Computed values

Sb2ZnZr in Amm2 | DFT-LDA | volume 21.3 Å³ per atom
BeSeTe4Zn4 in Imm2 | HSE06 hybrid DFT | calculated band gap 2.31 eV
N5Nb3RuTa in P3m1 | r2SCAN meta-GGA | volume 10.8 Å³ per atom
Hf2N6NbTi3 in P-6m2 | DFT (PBEsol) | lowest optical phonon at the zone centre (negative if imaginary) 69.47 cm⁻¹ | resistivity from phonons at 300 K (in the basal plane) 58.97 μΩ cm | resistivity from phonons at 300 K (along c) 22.30 μΩ cm | electron-phonon coupling constant λ 0.436 | electrons' mean free path at 300 K 5.176 nm
Mg6O7Zn in R-3m, P = 4 GPa | r2SCAN meta-GGA | calculated band gap 4.48 eV
Al2NbRhRu2 in P2/m | vdW-DF-cx | calculated band gap 0.00 eV
LaPt3 in Pm-3m, constrained to the LaSn3 lattice | HSE06 hybrid DFT | calculated band gap 0.00 eV
ordered BiTe0.5S1.5 in P1 | DFT (PBEsol) (remark: doubtful) | hole mass (harmonic mean over directions) 0.341 m_e
BaO4Y2 in Fd-3m | DFT-LDA | hole mass (harmonic mean over directions) 1.364 m_e
HfNZr in Cmmm | HSE06 hybrid DFT | calculated band gap 0.00 eV
C3Ge2 in C2/m | r2SCAN meta-GGA | energy of formation 0.96 eV per atom
Mg2ZnO3 in P-6m2 | G0W0+BSE | refractive index at 589 nm with excitons 1.840
Zn6S2Se3Te in P3m1 | DFT (PBEsol) | energy of formation -0.64 eV per atom
Ca2AuAg in P4/mmm | DFT (PBEsol) | density of states within about 0.2 eV of the Fermi level 0.685 states/eV per atom | mean Fermi velocity 6.267 10⁵ m/s | shear modulus (Hill average) 21.35 GPa | Young's modulus (Hill average) 56.08 GPa | elastic constant C11 81.14 GPa | elastic constant C12 28.95 GPa
ordered PbGe0.25Sn0.75 in Amm2, (010) in-plane biaxial strain of -1.6% | DFT (PBEsol) (remark: without LO-TO splitting) | top optical phonon 190 cm⁻¹
Ba4O8Sr2Zr in I4/mmm | rigid-ion Morse (force field) | transverse speed of sound in a polycrystal 2.494 km/s | elastic Debye temperature 304.2 K
CuPdZn2 in Fm-3m | SevenNet-0 (machine-learned potential) | volume 13.8 Å³ per atom
SrYPtGa in Amm2 | r2SCAN meta-GGA | calculated band gap 0.00 eV
Co3Cu in Immm | r2SCAN meta-GGA | density of states within about 0.4 eV of the Fermi level 0.859 states/eV per atom | spin polarisation near the Fermi level -71.06 % | highest zone-centre vibration of the computed cell 272.0 cm⁻¹ | largest spin moment on one atom 1.992 μB
Ca2CuPd in Fm-3m | DFT (PBEsol) | elastic Debye temperature 271.2 K
SrPb5Te6 in C2/m | PET-MAD-S 1.6 (machine-learned potential) | volume 35.5 Å³ per atom
Ca2SbAu in I4/mmm | HSE06 hybrid DFT | highest zone-centre vibration of the computed cell 196.0 cm⁻¹
NiTi2W in P4/mmm | HSE06 hybrid DFT (remark: without LO-TO splitting) | top optical phonon 324 cm⁻¹
Ca3F3N in Pm-3m | DFT (PBEsol) | calculated smallest direct gap 2.133 eV